DFT-r2SCAN run on cubic RuAl (Pm3̄m), unsupported (111) film with a thickness of 1.12 nm, made, 13 atomic layers, both faces Al-terminated, 300 K, current along [1-21] (remark: not checked against measurements) finished: (σ/τ)/(σ/τ)_bulk at equal constant τ = 0.219
RPBE on rescaled PBEsol geometries run on Co (P63/mmc), free-standing 1.05 nm diameter [0001] nanowire, 33 atoms per repeat, 300 K, current along the wire (remark: not checked against measurements; a lower magnetic state may have been missed) finished: (σ/τ)/(σ/τ)_bulk at equal constant τ = 0.465, majority-spin fraction of the ballistic conductance = 36 %
RPBE on rescaled r²SCAN geometries run on NiSi (Pnma), free-standing 0.84 nm thick (001) film, 12 atomic layers, both faces Si-terminated and cut 0.59 Å above the next Ni layer, 300 K, current along [100] (remark: not checked against measurements; run without spin, though it may be magnetic) finished: (σ/τ)/(σ/τ)_bulk at equal constant τ = 0.365
DFT-r2SCAN run on orthorhombic RhSi (Pnma), unsupported (010) film with a thickness of 0.31 nm, made, 2 atomic layers, 300 K, current along [100] (remark: not checked against measurements; very sensitive to the Fermi level) finished: (σ/τ)/(σ/τ)_bulk at equal constant τ = 5.72